{"formula": "Co3Zn2Ge2", "sg": "R-3m", "xc": "PBEsol", "average volume per atom [Å³ per atom]": 12.5}
{"formula": "Sc6As2S", "sg": "C2/m", "case": "(110) surface, 10.6 Å film", "xc": "optPBE-vdW", "remark": "doubtful: it includes the strain energy of another functional's geometry", "E_surf [J m⁻²]": 1.46}
{"formula": "SrCaB4C4", "sg": "I422", "xc": "PET-OMat-S (machine-learned potential)", "average volume per atom [Å³ per atom]": 11.4}
{"formula": "Sr2Zn4AlGe3", "sg": "P-4m2", "case": "neutral Sr vacancy, 30-atom cell, from the pure elements", "xc": "BEEF-vdW", "remark": "doubtful: it includes the strain energy of another functional's geometry", "defect formation energy [eV]": 2.58}